First-principles data

Compound, Symmetry, Case, Method, Remark, Result
amorphous oxide of Ga and Zn in the atomic ratio 1:1, -, "Ga atom (with a share of the trapped electrons; neighbours O at 1.83, 1.87 and 1.96 Å; nearest metal Ga at 2.48 Å; 2.41 Å from the defect) at an O vacancy holding one H (charge -1; as H on metal; the missing O was bonded to 2 Ga and 1 Zn; nearest metals Ga at 1.9 Å, Zn at 1.9 Å, Ga at 2.4 Å, Zn at 3.2 Å and Ga at 3.3 Å)", r2SCAN ΔSCF, "not checked against measurements; a learned potential made the glass; metals trap two of the electrons, and in HSE06 such forms are almost never as stable as charge +1; without the cell's charged background, about 0.2 eV higher per unit of positive charge", Ga 2p core-level binding energy shift relative to the Ga average in the defect-free film -0.65 eV
unpassivated a-Al₂O₃ slab without adsorbates, -, "reaction MoF6 → MoF5* + F*, 1.11 nm² of surface per supercell", r2SCAN+rVV10, this method missed its lab check on barriers; a higher saddle may lie on the way; one patch of a glass that a learned potential made; the adsorbed molecule has a nearly broken bond, activation energy from the adsorbed state 0.16 eV
one F atom replacing one O atom in amorphous In-Ga-Zn oxide (In:Ga:Zn atomic ratio 3:1:2), -, "Q = +1, fluoride ion, CN = 3, r(Zn–F) = 2.10 Å, r(In–F) = 2.15/2.29 Å", r²SCAN, a learned potential made the glass, highest harmonic vibrational frequency of the defect atoms (host fixed) 389 1/cm; AIM charge q(F) of that atom -0.80 e
Au_S in free-standing monolayer 1T-SnS₂, -, -, rev-vdW-DF2, a carrier spreads over the cell; such values missed their lab check, (0/+1) thermodynamic transition level above the valence band edge 1.14 eV; (0/+1) thermodynamic transition level below the conduction band edge 0.35 eV; vacuum-aligned ε(+1/0) -5.81 eV
a free-standing (110) film of 4 cation layers cut from rutile (P42/mnm) TiO2, -, "at -2% biaxial strain, bare", r2SCAN on r2SCAN+rVV10 geometries, not checked against measurements, "surface energy per unit area (mean of both faces, relative to the equally strained crystal) 0.51 J m-2; absolute vacuum-level difference between the two surfaces 0.00 eV"
"HfO₂ in the tetragonal P42/nmc structure with Mg replacing 9.38% of the cations, charge-balanced by vacancies on 4.69% of the O sites", -, "0 GPa, Hf₂₉Mg₃O₆₁ quasirandom supercell, single configuration", HSE06, "not checked against measurements; the tetragonal cell is distorted, and is tetragonal only on average; nearer to cubic than to tetragonal", calculated band gap (counting any defect levels) 5.99 eV
polar orthorhombic (Pca21) ZrO2 with N on 3.12% of the anion sites and H on 3.12% of the anion sites, -, "relaxed lattice, Zr₃₂O₆₀N₂H₂ simulation cell", r2SCAN+rVV10, -, ρ 5.971 g/cm³; effective phonon frequency of the polar modes 317 1/cm
Si-terminated bare CoSi₂(111) surface (outermost trilayer Si-Co-Si), -, "C atom (bonded to H and 2 C, and to Si and Co of the surface) of intact adsorbed MgCp2, areal coverage of 0.91 per square nanometer", RPBE ΔSCF on r2SCAN+rVV10 geometries, "not checked against measurements; partly dissociated, with a bond stretched by over 18%", "core-level C 1s binding-energy shift (relative to C bonded to H, 2 C and Mg in gaseous MgCp2, after adding the adsorbate-free surface's work function) -0.27 eV"
"a-InGaZnO₄ (low density, 5.53 g/cc)", -, "O atom (bonded to 1 In, 1 Ga and 1 Zn; 3.50 Å from the defect) at interstitial H (charge +1; as a hydroxyl; nearest metals Ga at 2.3 Å, In at 2.8 Å, In at 2.9 Å, In at 3.2 Å and In at 3.3 Å)", LAK on r2SCAN geometries, such values missed their lab check; a learned potential made the glass, oxygen-17 quadrupolar coupling C_Q 5.44 MHz
single Hf atom on freestanding 1H-NbS₂ monolayer with one S vacancy in the top S layer, -, -, r2SCAN+rVV10 on rev-vdW-DF2 geometries, "not checked against measurements; noisy, as this method makes the sheet falsely magnetic", "out-of-plane diffusion barrier across the sheet from the top side, from the landing site 1.72 eV; energy barrier for penetration through the sheet from below, measured from the landing site 2.00 eV"
Zn at the coincidence interface of Ru(0001) with β-Si3N4(0001), -, "one solute atom per 1.58 nm², matched at 25:3 surface cells, rotated by 30°, Si3N4 strained by 2.6% and 2.6%", r²SCAN, "this method missed its lab check; an idealized interface, with no sites tried inside the Si3N4; includes a transfer of charge that parted faces wouldn't have", "Rice-Wang change in cleavage work per impurity atom (negative when embrittling), impurity left on the Si₃N₄ side of the cleaved interface 0.42 eV; ΔW_sep (solute on the Si₃N₄ fracture surface) 0.04 J m-2"
fcc Ir, Fm-3m, Ta on Ir's site, PBEsol, this method missed its lab check, "hydrostatic strain-induced shift in formation energy at ΔV/V = -1.5% 101 meV; hydrostatic strain-induced shift in formation energy at ΔV/V = +1.5% -98 meV; change in defect formation energy at -2% biaxial strain in the (111) plane 208 meV; change in defect formation energy at +2% biaxial strain in the (111) plane -190 meV; ΔE^f (σ ∥ [100], ε = -1%) 28 meV; ΔE^f (σ ∥ [100], ε = +1%) -30 meV"
"Si(100)(2×1)-Br, one Br atop each dimer atom", -, "etch step (*Si)2(*SiBr)SiBr + HBr(g) → (*Si)(*SiBr)SiBr2 + *SiH (HBr breaking the Si-Si back bond), periodic surface cell, 1.18 nm² in area", transition-state theory on ωB97M-V//r2SCAN+rVV10, r2SCAN+rVV10 missed its lab check on barriers; a higher saddle may lie on the way; other bonds change too, "log10 of the rate per vacant site in s⁻¹ for barrier crossing from the gas phase, 1 Torr and 25 °C -31.6; log10 of the rate per vacant site in s⁻¹ for barrier crossing from the gas phase, 1 Torr and 250 °C -16.9; log10 of the rate per vacant site in s⁻¹ for barrier crossing from the gas phase, 1 Torr and 600 °C -9.0; log10 k (k in s⁻¹) at 25 °C, starting from the adsorbed state -25.5; log10 k (k in s⁻¹) at 250 °C, starting from the adsorbed state -9.7"
the gas-phase dissociative electron attachment e⁻ + IrF3(NH2) → IrF2(NH2) + F⁻, -, -, PBE0-D3(BJ)//ωB97X-D3(BJ), not checked against measurements, thermochemical onset at 0 K 0.41 eV
LaPt₂B, "P6₂22, no. 180", r²SCAN geometry, PBEsol + Boltzmann transport with a constant mean free path, the same calculation in r2SCAN missed its lab check; a component's sign depends on the scattering that is assumed, ordinary low-field Hall coefficient R_H for B ∥ a at 295 K (negative for electrons) 0.584 ×10⁻¹⁰ m³/C; ordinary weak-field Hall coefficient at 295 K with the field along the c axis (negative for electron-like carriers) -20.4 ×10⁻¹⁰ m³/C; directionally averaged low-field Hall coefficient R_0 at T = 295 K -6.40 ×10⁻¹⁰ m³/C
baddeleyite (ZrO₂), -, Cd_Zr, r2SCAN with HSE06 band edges + a polaron self-interaction correction, a charge may not be stable; such peaks were too low in GaN, photoluminescence peak energy for radiative recombination of a conduction-band electron with the defect in charge state -1 3.02 eV